- ZrSiC₂ in No. 160, uniaxially strained by +1.5% along [0001]: WC calculated lowest direct bandgap 0.939 eV